Computed values

H on N's site in wurtzite AlN (space group P63mc) (charge -1, 1 unpaired electron, H relaxed off the site, like an interstitial beside a vacancy) was studied in HSE06 (remark: from a small supercell, whose images affect the defect strongly; rough, as a distortion around the defect is nearly unstable), where its H–Al stretching force constant for the 6th nearest Al among the neighbors of H and of its initial site equals -0.1 eV/Å².